Formula, Symmetry, System, Theory, Remark, Result
TiN, Fm-3m, Ir on Ti's site, r²SCAN, -, Bader charge on Ir 1.01 e; μ(Ir) 0 Bohr magnetons; shortest Ir-N interatomic distance 2.13 Å
baddeleyite-type HfO2, -, "Ni(i), net magnetization 1 μB (q = -1), 0 μB (q = -2)", r²SCAN, "one charge is never the lowest (negative U); one vibration describes it poorly; the host also self-traps holes; from an extrapolated curve; such barriers missed their lab check, and real ones can be far lower", hole capture barrier from Marcus theory (initial charge state -2) 1.44 eV
Mg4 cluster on Pt(111), -, lowest-energy structure lying parallel to the surface, r2SCAN+rVV10, the program warned about an electronic state, "d_min(Mg-Mg) in the cluster 3.17 Å; closest contact with a surface Pt atom 2.51 Å; sum of the Bader charges of the cluster atoms 5.14 e; Σm_Hirshfeld over the cluster atoms (spin only) 0.0 Bohr magnetons; E_adh (vs. isolated cluster at its as-adsorbed geometry, positive if bound) 12.41 eV"
gaseous Cr(CO)4(CNMe), -, name: tetracarbonyl(methyl isocyanide)chromium, B2GP-PLYP-D3(BJ)//ωB97X-D3(BJ), not checked against measurements; spin-contaminated, electron affinity (adiabatic) 0.98 eV; anion vertical detachment energy 1.46 eV
"GeH4 adsorbed on hydroxylated wurtzite ZnO(10-10), with 3.0 terminal OH, 3.0 bridging OH and 3.0 H2O per nm²", -, "coverage 0.75 per nm², intact", r2SCAN+rVV10, -, shortest adsorbate-surface H(ads)···Zn(surf) contact (non-bonded) 2.89 Å; maximum change in Ge–H bond length upon adsorption 0.006 Å
NW, Pm-3m, "chlorine trapped by the tungsten vacancy, Cl with 3 W and 7 N neighbors, host N shifted to off-lattice positions", r²SCAN, -, shortest Cl-W interatomic distance 2.32 Å; shortest Cl-N interatomic distance 2.75 Å; Cl offset from the closest perfect-lattice N position (a vacancy) 0.29 Å; off-centre distance of Cl from the nearest W vacancy site 1.8 Å
RuAl, Pm-3m, "randomly placed Ni atoms on Ru sites, 11.8 per 100 lattice sites, or 24% of the Ru sites", LDA on PBEsol geometries, -, DOS at E_F 0.56 states/(eV atom)
a-Ga-Zn-O (cation ratio Ga:Zn = 1:2), -, "Ga atom (bonded to 4 O; 3.98 Å from the defect) at an O vacancy holding one H (charge +1; as H on metal; the missing O was bonded to 1 Ga and 3 Zn; nearest metals Ga at 1.9 Å, Zn at 2.0 Å, Zn at 2.5 Å, Zn at 2.6 Å and Zn at 3.5 Å)", LAK on r2SCAN geometries, such values missed their lab check; a learned potential made the glass, C_Q(⁷¹Ga) 12.2 MHz
"Ge–H bond of Ge(SiH3)3–H, a SiGe cluster model, cleaved by HF2⁻ with NH4⁺ in water", -, "1 M pre-complexed etchant, +3 explicit H2O, direct reaction, no adduct formed", LC-ωPBE-D3(BJ)/SMD//B3LYP-D4, this method missed its lab check; ωB97M-V's barriers for Ge and SiGe are far above those from measured etch rates, ΔG‡ at 25 °C (maximum rise in G from the reactants or any prior minimum) 139.4 kJ mol⁻¹; per-bond log10 TST rate (rate in s⁻¹) for 1 M preassociated etchant at T = 25 °C -11.6
a-Ga-Zn-O (cation ratio Ga:Zn = 2:1), -, "Ga atom (bonded to 5 O at 1.83 to 2.08 Å), sample 3, generated by quenching, no defect introduced", HSE06 on r2SCAN geometries, such values missed their lab check; a learned potential made the glass, C_Q(⁷¹Ga) -18.0 MHz
bare (111)-oriented aluminum surface, -, "surface Al atom (bonded to 6 Al, and to Cl of the adsorbate; 0.3 Å above the adsorbate-free surface's top heavy atom) beside the adsorbed product of the step TaCl5 → TaCl4* + Cl*, adsorbate coverage of 0.91 per nm²", r2SCAN on r2SCAN+rVV10 geometries, the product may have lower forms, "initial-state Bader charge of Al (no core hole) 0.84 e; final-state partial charge on Al from Bader analysis, including the charge of the core hole -0.40 e"
Ta diffusion along the Σ5 (001) twist grain boundary in fcc Rh, -, -, RPBE, the same calculation in r2SCAN missed its lab check, "ΔE_sub of Ta relative to the most stable Ta state there 0.00 eV; excess energy of the Ta_Rh–V_Rh defect complex over the most favorable Ta state there 1.16 eV; relative energy of the Ta interstitial or interstitialcy, referenced to the most stable Ta state there 1.52 eV"
amorphous phase of In-Ga-Zn-O with 1:1:2 cation stoichiometry, -, "O atom (bonded to 2 Ga and 1 Zn; 3.21 Å from the defect) at interstitial H (charge -1; as H on metal; nearest metals Ga at 1.7 Å, Zn at 1.8 Å, Zn at 2.3 Å, Ga at 2.4 Å and Ga at 3.5 Å)", r²SCAN, such values missed their lab check; a learned potential made the glass; usually not the lowest form at this charge, ¹⁷O quadrupolar coupling constant C_Q 5.44 MHz; electric field gradient asymmetry parameter 0.18
adatom on Ni(111), -, "reaction NiCl2(py)* → NiCl2(py)(g) (py = pyridine) at the added Ni atom (originally bonded to 3 Ni), surface unit cell of 1.30 nm²", r2SCAN+rVV10, not checked against measurements; a state may be metastable, desorption energy of the etching product 4.07 eV
tungstenite (S2W), P63/mmc, "(N(S) + H(i)) complex, 2H polytype, at the measured lattice, charge 0, C3v symmetry, local vibrational mode: the highest of 4, mainly a stretch of N-H", HSE06, -, harm. freq. 3525 cm-1
"wurtzite AlN with Mg on 25% of the cation sites and Zr on 25% of the cation sites, with the dopants filling whole columns along c", -, "stress-free, Al24Mg12Zr12N48 cell, uniform polarization reversal through the layered hexagonal structure", HSE06 on r2SCAN+rVV10 geometries, not checked against measurements, energy barrier for polarization reversal 63.0 meV per formula unit
"hydroxylated α-cristobalite SiO2(101) (single silanols, 4.9 OH/nm²)", -, "band of the antisymmetric C-H stretch of CH3 bonded to C (8 modes per cell) at the reacting site after the step O-SiMe3* + [AlMe2(OiPr)]2 → O-Al2Me3(OiPr)2* + SiMe4 (earlier: SiMe3(NMe2) binds at O-H and loses NMe2 as HNMe2), 1.6 nm² supercell", rev-vdW-DF2, such values missed their lab check in r2SCAN+rVV10; the product may have lower forms, intensity-weighted centroid of the harmonic frequencies 3018 cm-1
the reaction Co(iPr-dad)2* → Co(CH3CH(CH3)NCHCNCH(CH3)CH3)(iPr-dad)* + H* on Co/Si-terminated CoSi(100) precovered with 10.2 H per nm², -, "1.56 nm² cell, iPr-dad: 1,4-diisopropyl-1,4-diazabutadiene", harmonic transition-state theory on RPBE//rev-vdW-DF2, "may be too fast, as any rise to the separated fragments isn't counted; the reactant is unbound in this method, so this means little", decadic logarithm of the forward rate coefficient in s⁻¹ at 200 °C -10.7; decadic logarithm of the forward rate coefficient in s⁻¹ at 300 °C -6.7; decadic logarithm of the forward rate coefficient in s⁻¹ at 400 °C -3.8
gas-phase protolysis Ti(CH3)2Cp2 + HI → Ti(CH3)Cp2I + CH4, -, -, PBE0-D3(BJ)//ωB97X-D3(BJ), the same calculation in ωB97M-V missed its lab check on transition metals' reaction enthalpies, reaction enthalpy ΔH_r (298 K) -192.5 kJ mol⁻¹
zircon (O4SiZr), -, "(P(Si) + H(i)) complex, charge -1, spin 1/2, about C1 symmetry, nucleus: O with 1 Si at 1.61 Å and 2 Zr at 2.19 to 2.20 Å, 2.2 Å from the atom with the most spin", PBEsol on HSE06 geometries, "this charge is never the stable one; the sign means little, as η is near 1", quadrupolar coupling constant χ of oxygen-17 -2.55 MHz
bare Cu(111), -, "C atom (bonded to O and 3 C; one of 4 alike) of intact adsorbed Hf(OtBu)4, coverage 0.67 per nm²", RPBE ΔSCF on r2SCAN+rVV10 geometries, "not checked against measurements; a charge-transfer final state, so the main line may lie higher", "core-level C 1s binding-energy shift (relative to C bonded to O and 3 C in gaseous Hf(OtBu)4, after adding the adsorbate-free surface's work function) -0.33 eV"
amorphous phase of In-Ga-Zn-O with 1:3:6 cation stoichiometry, -, metal with a share of the trapped electrons at an O vacancy holding one H (charge -1; with two electrons trapped on metals), HSE06 ΔSCF on r2SCAN geometries, not checked against measurements; a learned potential made the glass; most sites may ionize in a larger cell; some sites include a lasting rearrangement of the glass; most sites are probably less stable than at charge +1, site-to-site variation (1σ) in the Zn 2p core-level shift across the 21 sites where the atom in question is Zn 0.31 eV
amorphous phase of In-Ga-Zn-O with 4:1:1 cation stoichiometry, -, "Ga atom (neighbours O at 1.80, 1.85 and 1.89 Å; H at 1.64 Å; nearest metal In at 3.36 Å; 1.64 Å from the defect) at interstitial H (charge -1; as H on metal; nearest metals Ga at 1.6 Å, In at 2.0 Å, In at 3.1 Å, In at 3.3 Å and In at 3.4 Å)", LAK ΔSCF on r2SCAN geometries, "not checked against measurements; a learned potential made the glass; usually not the lowest form at this charge; includes a lasting rearrangement of the glass; without the cell's charged background, about 0.2 eV higher per unit of positive charge", core-electron binding energy shift ΔCEBE of Ga 2p from the Ga mean in the defect-free film 0.07 eV
amorphous In-Ga-Zn oxide (In:Ga:Zn = 2:1:1), -, "O atom (bonded to 3 In at 2.07 to 2.17 Å), defect-free, quenched sample 8", HSE06 on r2SCAN geometries, such values missed their lab check; a learned potential made the glass, ¹⁷O quadrupolar coupling constant C_Q 5.64 MHz